Computed values

[r2SCAN ΔSCF on HSE06 geometries] HfO2 on Si(001), O atom (bonded to 3 Hf at 2.06 to 2.15 Å; 3.7 Å from the defect's centre; 2.6 Å into the amorphous HfO2 from the interface) at an O vacancy (charge 0; 4.2 Å into the amorphous HfO2 from the interface) in a stack (remark: atoms' shifts narrowly missed their lab check; one small model of the interface): O 1s BE shift (reference: mean peak position inside the amorphous HfO2, defect absent) = -0.33 eV
[LAK ΔSCF on r2SCAN geometries] a-InGaZnO4 at a low density of 5.53 g/cm³, O atom (neighbours In at 2.07 Å (which has 6 O), In at 2.10 Å (5 O), In at 2.12 Å (5 O); 2.43 Å from the defect) at an O vacancy (charge +2; the missing O was bonded to 2 In, 1 Ga and 1 Zn; nearest metals Zn at 2.2 Å, In at 2.5 Å, In at 2.6 Å, Ga at 3.0 Å and Ga at 3.3 Å) (remark: not checked against measurements; a learned potential made the glass; includes a lasting rearrangement of the glass; without the cell's charged background, about 0.2 eV higher per unit of positive charge): O 1s core-level binding energy shift relative to the O average in the defect-free film = -0.92 eV
[LAK ΔSCF on r2SCAN geometries] amorphous mixed oxide of indium, gallium and zinc in the atomic proportions 1:3:6, O atom (of a hydroxyl; neighbours Zn at 1.95 Å (which has 4 O), Zn at 2.00 Å (4 O), Zn at 2.33 Å (5 O); H at 0.976 Å; 0.98 Å from the defect) at interstitial H (charge -1; as a hydroxyl; nearest metals Zn at 2.3 Å, Zn at 2.4 Å, Ga at 2.4 Å, Zn at 2.7 Å and Zn at 2.9 Å) (remark: a learned potential made the glass; metals trap two of the electrons, and in HSE06 such forms are almost never as stable as charge +1; without the cell's charged background, about 0.2 eV higher per unit of positive charge): O 1s core-level binding energy shift relative to the O average in the defect-free film = 1.60 eV
[PBEsol ΔSCF on HSE06+D3(BJ) geometries] HfO2 (amorphous) on MoS2 (monolayer), O atom (bonded to 2 Hf at 1.97 to 1.98 Å with an angle of 133°; 2.2 Å into the amorphous HfO2 from the interface) in a stack (remark: atoms' shifts narrowly missed their lab check; one small model of the interface): ΔEB(O 1s) referenced to the average line position inside the a-HfO2 layer = -0.84 eV, O 1s XPS shift (initial-state part, referenced to the average peak position inside the amorphous HfO2 film) = -0.69 eV, final-state contribution to the O 1s core-level shift relative to the mean line inside the amorphous HfO2 = -0.15 eV
[PBEsol ΔSCF on r2SCAN geometries] Ru(0001)/a-HfO2/Ru(0001), O atom (bonded to 2 Hf at 2.04 to 2.25 Å and 2 Ru at 2.17 to 2.21 Å; 1.7 Å into the amorphous HfO2 from the electrode's outer plane) in a stack (remark: atoms' shifts narrowly missed their lab check; one small model of the interface; the stack has a lower, rebuilt form; the shift's zero is unsure by a few tenths of an eV): ΔEB(O 1s) relative to the a-HfO2 average taken 3–5.5 Å from the metal electrode = 0.02 eV, initial-state contribution to the O 1s core-level shift relative to the mean line in the amorphous HfO2 at 3 to 5.5 Å from the metal = 0.96 eV, final-state part of the O 1s CLS (vs. a-HfO2 mean, 3–5.5 Å from the metal) = -0.94 eV
[HSE06 ΔSCF on r2SCAN geometries] amorphous mixed oxide of indium, gallium and zinc in the atomic proportions 3:1:2, O atom (of a hydroxyl; neighbours Zn at 1.97 Å (which has 5 O), In at 2.31 Å (5 O), In at 2.34 Å (5 O); H at 0.998 Å; 1.0 Å from the defect) at interstitial H (charge +1; as a hydroxyl; nearest metals Zn at 2.3 Å, Zn at 2.3 Å, In at 2.6 Å, In at 2.9 Å and In at 3.0 Å) (remark: a learned potential made the glass; without the cell's charged background, about 0.2 eV higher per unit of positive charge): O 1s core-level binding energy shift relative to the O average in the defect-free film = 1.48 eV
[r2SCAN ΔSCF on r2SCAN+rVV10 geometries] hydroxylated α-Al2O3(0001) slab carrying 15.3 bridging OH groups per square nanometer of surface, O atom (in C8H10O2Ru; bonded to C; one of 2 alike) of the adsorbed product of the step Ru(dmbd)(CO)3 → Ru(dmbd)(CO)2* + CO (dmbd = 2,3-dimethylbutadiene), adsorbed at a surface density of 0.73 × 10¹⁴ per cm² (remark: not checked against measurements; the product may have lower forms): core-level O 1s binding-energy shift (relative to O bonded to C in gaseous Ru(dmbd)(CO)3) = -1.47 eV, initial-state part of the O 1s shift (relative to O bonded to C in gaseous Ru(dmbd)(CO)3) = -0.67 eV, final-state (screening) part of the O 1s shift (relative to O bonded to C in gaseous Ru(dmbd)(CO)3) = -0.80 eV
[PBEsol ΔSCF on HSE06 geometries] SiO2/Si(110) interface, O atom (bonded to 1 H at 0.97 Å and 2 Si at 1.74 to 1.87 Å; bonded to the added H; 1.0 Å into the amorphous SiO2 from the interface) at interstitial H (charge +1; 1.2 Å into the amorphous SiO2 from the interface) in a stack (remark: atoms' shifts narrowly missed their lab check; one small model of the interface): O 1s BE shift (reference: mean peak position inside the amorphous SiO2, defect absent) = 2.09 eV, initial-state component of the O 1s binding-energy shift, referenced to the average peak position inside the pristine a-SiO2 = 2.94 eV, final-state term in ΔEB(O 1s), taking the interior mean of the defect-free amorphous SiO2 as zero = -0.85 eV
[HSE06 ΔSCF on r2SCAN geometries] amorphous mixed oxide of indium, gallium and zinc in the atomic proportions 4:2:3, O atom (neighbours In at 2.07 Å (which has 6 O), In at 2.08 Å (5 O), In at 2.19 Å (3 O); 3.32 Å from the defect) at an O vacancy holding one H (charge -1; as H on metal; the missing O was bonded to 3 In; nearest metals In at 1.4 Å, In at 2.1 Å, In at 2.3 Å, Zn at 2.9 Å and Zn at 3.3 Å) (remark: not checked against measurements; a learned potential made the glass; it may ionize in a larger cell; metals trap two of the electrons, and in HSE06 such forms are almost never as stable as charge +1; without the cell's charged background, about 0.2 eV higher per unit of positive charge): O 1s core-level binding energy shift relative to the O average in the defect-free film = -0.89 eV
[PBEsol ΔSCF on HSE06 geometries] 4H-SiC with SiO2 films on its polar faces, O atom (bonded to 2 Si at 1.67 to 1.68 Å with an angle of 120°; 5.9 Å from the defect's centre; 1.0 Å into the amorphous SiO2 from the interface at the Si face (0001) of 4H-SiC) at interstitial H (charge -1; 4.7 Å into the amorphous SiO2 from the interface at the C face (000-1) of 4H-SiC) in a stack (remark: atoms' shifts narrowly missed their lab check; one small model of the interface): O 1s BE shift (reference: mean peak position inside the amorphous SiO2, defect absent) = -0.96 eV, initial-state component of the O 1s binding-energy shift, referenced to the average peak position inside the pristine a-SiO2 = -0.17 eV, final-state term in ΔEB(O 1s), taking the interior mean of the defect-free amorphous SiO2 as zero = -0.79 eV
[LAK ΔSCF on r2SCAN geometries] amorphous In-Ga-Zn oxide (In:Ga:Zn = 4:1:1), O atom (neighbours Ga at 1.86 Å (which has 4 O), Zn at 2.12 Å (4 O), In at 2.16 Å (5 O), Zn at 2.18 Å (4 O); 2.54 Å from the defect) at an O vacancy (charge +2; the missing O was bonded to 1 In, 1 Ga and 2 Zn; nearest metals In at 2.3 Å, Zn at 2.4 Å, Zn at 2.5 Å, Ga at 3.1 Å and Zn at 3.2 Å) (remark: not checked against measurements; a learned potential made the glass; includes a lasting rearrangement of the glass; without the cell's charged background, about 0.2 eV higher per unit of positive charge): O 1s core-level binding energy shift relative to the O average in the defect-free film = 0.86 eV
[HSE06 ΔSCF] a-Al2O3-coated a-InGa3Zn2O8, O atom (bonded to 1 Ga at 1.87 Å, 1 Hf at 1.97 Å and 1 Zn at 2.01 Å; bonded to the added Hf; 1.4 Å into the amorphous InGa3Zn2O8 from the interface) at Hf on Ga's site with added H (charge +2; 2.5 Å into the amorphous InGa3Zn2O8 from the interface) in a stack (remark: atoms' shifts narrowly missed their lab check; one small model of the interface; includes a wider rearrangement of the stack): O 1s BE shift (reference: mean peak position inside the amorphous InGa3Zn2O8, defect absent) = -0.15 eV